{"compound": "substrate-free Hf₀.₅Zr₀.₅O₂ film 3 cation layers thick, cut parallel to the (1̄11) plane of the monoclinic P21/c crystal", "system": "hafnium planes alternating with zirconium planes, each surface having 4 oxygen atom(s) per 44 Å² cell replaced with 2 fluorine atoms apiece", "method": "one-shot HSE06 on r2SCAN+rVV10 orbitals and geometries", "remark": "this method missed its lab check; the k-mesh can miss a band edge", "ionisation energy I from bulk E_v (mean of top and bottom faces) [eV]": 10.49}
{"compound": "substrate-free ZrO₂ film 3 cation layers thick, cut parallel to the (1̄11) plane of the monoclinic P21/c crystal", "system": "uncovered surfaces", "method": "one-shot HSE06 on r2SCAN+rVV10 orbitals and geometries", "remark": "not checked against measurements; the k-mesh can miss a band edge", "ionization energy averaged over both surfaces [eV]": 7.59, "EA (average of both surfaces) [eV]": 2.29, "calculated bandgap energy (counting any surface states) [eV]": 5.30}
{"compound": "substrate-free HfO₂ film 5 cation layers thick, cut parallel to the (100) plane of the non-polar Pbcn crystal", "system": "indices in the a, b, c = 4.9, 5.7, 5.2 Å setting, adsorbate-free", "method": "HSE06 on r2SCAN+rVV10 geometries", "remark": "not checked against measurements; the k-mesh can miss a band edge", "ionization energy averaged over both surfaces [eV]": 8.45, "EA (average of both surfaces) [eV]": 2.94, "calculated bandgap energy (counting any surface states) [eV]": 5.51}